- NiSi, (001) film, about 8 Å thick: DFT (PBEsol) electron work function 4.47 eV
- ZrB2, film with its surfaces parallel to the (11-20) planes, about 9 Å thick, with hafnium in place of the outermost zirconium: r²SCAN+rVV10 electron work function 4.36 eV
- B11 AgTi in P4/nmm, (100) face, 7.3-Å-thick slab: DFT (PBE) electron work function 3.60 eV
- Ni2Fe3, film with its surfaces parallel to the (001) planes, approximately 13 Å in thickness, {100}-oriented in the parent tetragonal frame, platinum in place of the outermost nickel: DFT (PBE) electron work function 5.03 eV
- CSi3 in R3m, (11-20) face, 5.1-Å-thick slab: DFT (r2SCAN) electron work function 5.19 eV
- L10 NiZn in P4/mmm, (110) surface, 9.6 Å film: vdW-DF2 electron work function 4.33 eV
- MoW2S3Se3, P substituting for Se (PSe) (site 3 of 3) in a sheet, 16.7% P doping: DFT (PBEsol) electron work function 5.56 eV
- VSeTe in P-3m1, 2D form, 1-layer: DFT (LDA) (remark: doubtful) electron work function 5.46 eV
- NiPtGeSi in Pmc2_1, (010) face, 17.9-Å-thick slab: DFT (PBE) electron work function 4.68 eV
- GeBi2Te4 in R3m, 2D form, 2 monolayers: vdW-DF-C09 (remark: doubtful) electron work function 4.32 eV
- MoTe2, neutral Mo vacancy in a sheet, 36-atom cell: DFT (PBE) electron work function 4.52 eV
- Cd3Sc, film with its surfaces parallel to the (0001) planes, about 10 Å thick, with zinc in place of the outermost cadmium: DFT (PBEsol) electron work function 3.91 eV